- hydroxylated (-111) surface of monoclinic HfO2 with 2.3 terminal and 2.3 bridging OH groups per nm², surface O atom (bonded to 2 H and Hf; donating an H bond to O; 0.1 Å above the adsorbate-free surface's top heavy atom) beside reacted MeSO3H (split into CH3O3S (on Hf) and H (on O)), adsorbed at an areal density of 0.76/nm²: r²SCAN ΔSCF on r²SCAN+rVV10 geometries (remark: its lab check passed, but had no case like this; other products may be lower) O 1s binding energy (referenced to the vacuum level of the adsorbate-free surface, calibrated to one measured line) 538.65 eV, ΔBE(O 1s) vs. the substrate peak 3.44 eV, initial-state part of BE(O 1s) − BE(substrate O 1s) 1.60 eV, final-state component of the O 1s CLS (referenced to the substrate line) 1.84 eV
- gaseous triisopropoxooxovanadium (VO(OiPr)3), O atom (bonded to V), free gas-phase molecule: HSE06 ΔSCF on r²SCAN+rVV10 geometries (remark: its lab check passed, but lacked some of these elements) O 1s binding energy (referenced to the vacuum level, calibrated to one measured line) 536.54 eV, O 1s BE shift from O with 2 bonded H neighbors in H2O vapor -3.36 eV
- dried amorphous SiO2, with strained, exposed Si and 1.4 free OH per nm², O atom (bonded to C, and to Si of the surface) of intact adsorbed acetone, coverage 0.69 per nm²: PBEsol ΔSCF on r²SCAN+rVV10 geometries (remark: its lab check passed, but had no case like this; one small patch, and a learned potential made the glass; the surface is metastable, as it has a lower form; at best metastable, as a reacted form is lower; less sure, as electrons probably drifted into a level that the hole pulls down) O 1s binding energy (referenced to the vacuum level of the adsorbate-free surface, calibrated to one measured line) 540.31 eV, ΔBE(O 1s) vs. the substrate peak 2.14 eV
- monoclinic HfO2(010) sandwiched between TiN(001) electrodes with an excess of 7.5 O atoms/nm², O atom (bonded to 1 Ti at 1.96 Å and 2 Hf at 2.14 to 2.17 Å; 2.8 Å from the defect's centre; 1.9 Å into the monoclinic HfO2(010) from the electrode's outer plane) at an N vacancy (in the electrode's outer plane) in a stack: r²SCAN ΔSCF (remark: atoms' shifts narrowly missed their lab check; one small model of the interface; includes a wider rearrangement of the stack; atoms move off their sites; the oxide's binding energies are probably too high) Fermi-level-referenced O 1s binding energy (calibrated with one measured line) 530.62 eV
- bare (-111) surface of monoclinic ZrO2, O atom (in HO2; bonded to H and O, and to Zr of the surface) of reacted H2O2 (split into HO2 (on Zr) and H (on O)), adsorbed at an areal density of 0.75/nm²: r²SCAN ΔSCF on r²SCAN+rVV10 geometries (remark: its lab check passed, but had no case like this; other products may be lower; less sure, as electrons probably drifted into a level that the hole pulls down) O 1s binding energy (referenced to the vacuum level of the adsorbate-free surface, calibrated to one measured line) 538.53 eV, ΔBE(O 1s) vs. the substrate peak 3.38 eV, final-state component of the O 1s CLS (referenced to the substrate line) 0.90 eV
- NH2- and NH-covered beta-phase Si3N4(0001) (6.0 and 6.0 per nm², respectively), O atom (in CH3O3S, which has no bond to the surface; bonded to S; accepting an H bond from N; one of 3 alike) of reacted MeSO3H (split into CH3O3S (with no bond to the surface) and H (on N)), adsorbed at an areal density of 0.67/nm²: PBEsol ΔSCF on r²SCAN+rVV10 geometries (remark: its lab check passed, but had no case like this; other products may be lower) O 1s binding energy (referenced to the vacuum level of the adsorbate-free surface, calibrated to one measured line) 535.39 eV
- adsorbate-free Y2O3(111) in the bixbyite structure, O atom (in C2H3O2; bonded to C, and to Y of the surface) of reacted acetic acid (split into C2H3O2 (on Y) and H (on O)), adsorbed at an areal density of 0.52/nm²: r²SCAN ΔSCF on r²SCAN+rVV10 geometries (remark: its lab check passed, but had no case like this; other products may be lower) O 1s binding energy (referenced to the vacuum level of the adsorbate-free surface, calibrated to one measured line) 536.85 eV, ΔBE(O 1s) vs. the substrate peak 3.04 eV, initial-state part of BE(O 1s) − BE(substrate O 1s) 1.68 eV, final-state component of the O 1s CLS (referenced to the substrate line) 1.36 eV
- gaseous bis(1-dimethylamino-2-methyl-2-propoxo)germanium (Ge(dmamp)2), O atom (bonded to C and Ge; O-C 1.41 Å, O-Ge 1.88 Å), free gas-phase molecule: RPBE ΔSCF on r²SCAN+rVV10 geometries O 1s binding energy (referenced to the vacuum level, calibrated to one measured line) 535.44 eV, O 1s BE shift from O with 2 bonded H neighbors in H2O vapor -4.46 eV
- α-Al2O3 (0001) (hydroxylated, bridging OH: 15.3 nm⁻²), surface O atom (bonded to H and 2 Al, and to Hf of the adsorbate; 0.1 Å above the adsorbate-free surface's top heavy atom) beside the adsorbed product of the step O-H* + O-HfCl3* → (O)2HfCl2* + HCl (earlier: HfCl4 binds at O-H and loses Cl as HCl), adsorbed at an areal density of 0.73/nm²: HSE06 ΔSCF on r²SCAN+rVV10 geometries (remark: its lab check passed, but had no case like this; the product may have lower forms) O 1s binding energy (referenced to the vacuum level of the adsorbate-free surface, calibrated to one measured line) 536.26 eV, ΔBE(O 1s) vs. the substrate peak 2.11 eV
- gaseous tricarbonyl(2,3-dimethylbutadiene)ruthenium (Ru(dmbd)(CO)3), O atom (bonded to C; one of 3 alike), free gas-phase molecule: HSE06 ΔSCF on r²SCAN+rVV10 geometries (remark: its lab check passed, but lacked some of these elements) O 1s binding energy (referenced to the vacuum level, calibrated to one measured line) 539.25 eV, O 1s BE shift from O with 2 bonded H neighbors in H2O vapor -0.65 eV
- W(110) (clean surface), O atom (bonded to H and C, and to W of the surface) of intact adsorbed BuOH, adsorbed at an areal density of 0.88/nm²: PBEsol ΔSCF on r²SCAN+rVV10 geometries (remark: its lab check passed, but had no case like this) O 1s XPS peak position on a Fermi-referenced binding-energy scale calibrated with one measured line 533.54 eV
- a-InGaZnO4 functionalized with OH at 6.9 groups/nm², surface O atom (bonded to Ga, and to Hf of the adsorbate; 0.3 Å below the adsorbate-free surface's top heavy atom) beside the adsorbed product of the step O-H* + Hf(NMe2)4 → O-Hf(NMe2)3* + HNMe2, adsorbed at an areal density of 0.86/nm²: HSE06 ΔSCF on r²SCAN+rVV10 geometries (remark: its lab check passed, but had no case like this; one small patch, and a learned potential made the glass; the surface is metastable, as it has a lower form; the product may have lower forms) O 1s binding energy (referenced to the vacuum level of the adsorbate-free surface, calibrated to one measured line) 534.88 eV, ΔBE(O 1s) vs. the substrate peak 0.34 eV
- clean Si(100)-p(2×2) surface with asymmetric dimers, O atom (in OH; bonded to H, and to Si of the surface) of reacted acetylacetone (enol) (split into C5H7O (on Si) and OH (on Si)), adsorbed at an areal density of 0.85/nm²: r²SCAN ΔSCF on r²SCAN+rVV10 geometries (remark: other products may be lower) O 1s binding energy (referenced to the vacuum level of the adsorbate-free surface, calibrated to one measured line) 537.09 eV
- (0001) face of ruthenium with 25% of its hcp hollows filled by oxygen in a 2×2 superstructure, surface O atom (bonded to 2 Ru, and to Si of the adsorbate; 0.6 Å above the adsorbate-free surface's top heavy atom) beside reacted SiCl4 (split into Cl2Si (on O and Ru) and 2 × Cl (on Ru)), adsorbed at an areal density of 0.99/nm²: PBEsol ΔSCF on r²SCAN+rVV10 geometries (remark: its lab check passed, but had no case like this; other products may be lower) O 1s XPS peak position on a Fermi-referenced binding-energy scale calibrated with one measured line 530.13 eV
- bare Rh(111), O atom (bonded to C, and to Rh of the surface) of intact adsorbed CF3COOH, coverage 1.01 per nm²: PBEsol ΔSCF on r²SCAN+rVV10 geometries (remark: its lab check passed, but had no case like this) O 1s XPS peak position on a Fermi-referenced binding-energy scale calibrated with one measured line 530.41 eV
- HfO2/SiO2 on Si(001) (model 2), mean line of the regular O atoms inside the amorphous SiO2 on the channel's upper face in a stack: PBEsol ΔSCF on HSE06 geometries (remark: one small model of the interface) O 1s core-level binding energy referenced to the Si VBM, calibrated against one measured line 532.67 eV